Q: What does PBEsol+DMFT give for NiMoAs in P-62m?
A: The maximum dynamically screened moment of a d shell in the paramagnetic state is 0.208 μ_B, the highest instantaneous on-site magnetic moment of the d electrons is 1.794 μ_B and the effective mass enhancement is 1.223.

Task: estimate the PBEsol+DMFT result for MnV2S4 in P-1 (remark: not the ground state).
Answer: maximum dynamically screened moment of a d shell in the paramagnetic state 3.823 μ_B and highest instantaneous on-site magnetic moment of the d electrons 3.991 μ_B

Q: What does PBEsol+DMFT give for MoPt2Al in P4/mmm?
A: The maximum dynamically screened moment of a d shell in the paramagnetic state is 0.195 μ_B, the highest instantaneous on-site magnetic moment of the d electrons is 1.802 μ_B and the effective mass enhancement is 1.092.

Task: estimate the PBEsol+DMFT result for Mo2Ti2N3 in I4/mmm.
Answer: maximum dynamically screened moment of a d shell in the paramagnetic state 0.038 μ_B, highest instantaneous on-site magnetic moment of the d electrons 1.720 μ_B and effective mass enhancement 1.154